DFT results

a free-standing (-111) film of 6 cation layers cut from monoclinic (P21/c) Hf0.5Zr0.5O2, Hf and Zr in alternate planes, bare, doped with 2 In for Hf and 1 O vacancy per 44 Å² cell, dopants in the outermost cation layer by PBEsol on r²SCAN+rVV10 geometries (remark: the same calculation in r2SCAN+rVV10 missed its lab check) => In segregation energy from the middle of the slab, negative values favourable -0.890 eV per In
isolated slab with 6 metal-atom layers built from bulk ferroelectric Pca21 ZrO$_{2}$ in the (100) orientation, clean 1×2 slab, polar direction c, 1 V_O and 2 substitutional In on Zr sites per 51 Å² cell, dopants in cation layer 1 (surface) by r²SCAN+rVV10 (remark: this method missed its lab check; the doped film is only metastable; the doped film is only metastable with the dopants in the middle; includes a rearrangement of a face with the dopants in the middle) => In segregation energy from the middle of the slab, negative values favourable -0.575 eV per In
isolated slab with 6 metal-atom layers built from bulk ferroelectric Pca21 HfO$_{2}$ in the (100) orientation, clean 1×2 slab, polar direction c, 1 V_O and 2 substitutional In on Hf sites per 51 Å² cell, dopants in cation layer 1 (surface) by r²SCAN on r²SCAN+rVV10 geometries (remark: the same calculation in r2SCAN+rVV10 missed its lab check; the doped film is only metastable; the doped film is only metastable with the dopants in the middle; includes a rearrangement of a face with the dopants in the middle) => In segregation energy from the middle of the slab, negative values favourable -0.662 eV per In